Calculated properties

formula & space group & case & theory & remark & result \\
\hline
Mg$_2$MoPd$_9$ & #123 & substitutional Zn impurity at the Mg site, 1 out of 8 & HSE & - & electronic DOS in a window of about ±0.4 eV centered on the Fermi energy 0.452 states/eV per atom \\
SnSb3 & R-3m & Al substituting for Sb, 1 in 24 & r²SCAN & - & electronic DOS in a window of about ±0.4 eV centered on the Fermi energy 0.339 states/eV per atom \\
YZnNiGe2 & I-4m2 & Hf substituting for Y, 1 in 5 & r²SCAN & - & electronic DOS in a window of about ±0.4 eV centered on the Fermi energy 0.228 states/eV per atom \\
Sn$_3$Ge$_2$S$_2$Se$_8$ & #164 & substitutional P impurity at the S site, 1 out of 6 & vdW-DF-cx & - & electronic DOS in a window of about ±0.4 eV centered on the Fermi energy 0.367 states/eV per atom \\
Rh$_3$Co$_7$ & #187 & - & r²SCAN & - & electronic DOS in a window of about ±0.4 eV centered on the Fermi energy 0.844 states/eV per atom; degree of spin polarisation around E$_F$ -52.20 %; largest on-site spin moment 2.035 Bohr magnetons \\
D019 Ti$_3$Sn & - & substitutional Ni impurity at the Sn site, 1 out of 6 & optB88-vdW & - & electronic DOS in a window of about ±0.4 eV centered on the Fermi energy 1.316 states/eV per atom \\
Pd2AgSn4 & R-3m & Ga substituting for Sn (10-fold site), 1 in 16 & r²SCAN+SOC & - & electronic DOS in a window of about ±0.4 eV centered on the Fermi energy 0.367 states/eV per atom \\
Ba$_2$IrAgN & #123 & - & GGA-PBEsol & - & electronic DOS in a window of about ±0.4 eV centered on the Fermi energy 0.381 states/eV per atom \\
TiGaF6 & R-3 & - & BLYP & - & electronic DOS in a window of about ±0.4 eV centered on the Fermi energy 0.439 states/eV per atom; degree of spin polarisation around E$_F$ 98.19 %; largest on-site spin moment 0.902 Bohr magnetons \\
TiPtSTe$_3$ & #156 & substitutional N impurity at the S site, 1 out of 4 & DFT-LDA & - & electronic DOS in a window of about ±0.4 eV centered on the Fermi energy 0.416 states/eV per atom; net μ$_{spin}$ per cell 0.000 Bohr magnetons; largest on-site spin moment 0.001 Bohr magnetons \\
InCoSb & #216 & - & rev-vdW-DF2 & - & electronic DOS in a window of about ±0.4 eV centered on the Fermi energy 0.726 states/eV per atom \\
MgScAu4Al2 & R-3m & - & LAK & - & electronic DOS in a window of about ±0.4 eV centered on the Fermi energy 0.353 states/eV per atom \\
Ba2AuSn3 & Fmmm & - & vdW-DF2 & - & electronic DOS in a window of about ±0.4 eV centered on the Fermi energy 0.405 states/eV per atom \\
Ni$_3$Al$_2$ & #43 & - & r²SCAN+rVV10 & - & electronic DOS in a window of about ±0.4 eV centered on the Fermi energy 0.603 states/eV per atom \\
LaRu2Si2N & I4/mmm & Ge substituting for Si, 25% Ge & GGA-PBEsol & - & electronic DOS in a window of about ±0.4 eV centered on the Fermi energy 0.424 states/eV per atom \\
ordered Hf$_{0.8}$Ti$_{0.2}$C & #87 & - & HSE & - & electronic DOS in a window of about ±0.4 eV centered on the Fermi energy 0.096 states/eV per atom \\
LaIr2PdAl4 & R-3m & - & r²SCAN+rVV10+SOC & - & electronic DOS in a window of about ±0.4 eV centered on the Fermi energy 0.378 states/eV per atom \\
Zr$_4$PtAg & #123 & substitutional Al impurity at the Pt site, 1 out of 4 & GGA-PBEsol & - & electronic DOS in a window of about ±0.4 eV centered on the Fermi energy 0.733 states/eV per atom \\
full-Heusler HfNi$_2$Sn & #225 & substitutional Ti impurity at the Hf site, 1 out of 8 & HSE & - & electronic DOS in a window of about ±0.4 eV centered on the Fermi energy 0.320 states/eV per atom \\
NbWV$_2$S$_8$ & #25 & neutral S-site vacancy (next to 1 V and 2 W), supercell of 24 atoms & vdW-DF-cx & - & electronic DOS in a window of about ±0.4 eV centered on the Fermi energy 0.535 states/eV per atom; degree of spin polarisation around E$_F$ -5.35 %; net μ$_{spin}$ per cell 3.792 Bohr magnetons; largest on-site spin moment 1.028 Bohr magnetons \\
Ca3Ag2Zn2P4 & P-3m1 & - & r²SCAN & - & electronic DOS in a window of about ±0.4 eV centered on the Fermi energy 0.072 states/eV per atom \\
ScPdAuAg & #119 & neutral interstitial H atom, supercell of 32 atoms & HISS & - & electronic DOS in a window of about ±0.4 eV centered on the Fermi energy 0.282 states/eV per atom \\
Pt$_2$Si & #139 & substitutional Mg impurity at the Si site, 1 out of 8 & HSE & doubtful & electronic DOS in a window of about ±0.4 eV centered on the Fermi energy 0.231 states/eV per atom \\
InAuNiSn & #156 & neutral native In interstitial, supercell of 36 atoms & optPBE-vdW & - & electronic DOS in a window of about ±0.4 eV centered on the Fermi energy 0.439 states/eV per atom \\
BaV$_2$P$_2$ & #139 & substitutional Cr impurity at the vanadium site, 1 out of 10 & GGA-PBEsol & - & electronic DOS in a window of about ±0.4 eV centered on the Fermi energy 0.659 states/eV per atom \\
In$_4$Al$_2$N$_5$As & #8 & neutral As-on-In antisite (site 3 of 4), supercell of 36 atoms & GGA-PBEsol & - & electronic DOS in a window of about ±0.4 eV centered on the Fermi energy 0.109 states/eV per atom \\
Ta$_2$V$_3$W & #166 & neutral Ta-on-W antisite, supercell of 24 atoms & rev-vdW-DF2 & - & electronic DOS in a window of about ±0.4 eV centered on the Fermi energy 0.904 states/eV per atom \\
ThIrSi$_3$ & #107 & - & r²SCAN+SOC & - & electronic DOS in a window of about ±0.4 eV centered on the Fermi energy 0.349 states/eV per atom \\
V$_3$B$_2$ & #127 & - & OFR2 & - & electronic DOS in a window of about ±0.4 eV centered on the Fermi energy 0.390 states/eV per atom \\
Cs$_2$WClBr$_5$ & #107 & substitutional Rb impurity at the Cs site, 1 out of 8 & DFT-LDA & - & electronic DOS in a window of about ±0.4 eV centered on the Fermi energy 0.835 states/eV per atom \\
CaYPd6 & P-6m2 & - & r²SCAN & - & electronic DOS in a window of about ±0.4 eV centered on the Fermi energy 0.625 states/eV per atom \\
Ru$_2$Al$_3$ & #139 & substitutional Mo impurity at the Al site (next to 6 Al and 8 Ru), 1 out of 15 & HSE & - & electronic DOS in a window of about ±0.4 eV centered on the Fermi energy 0.164 states/eV per atom \\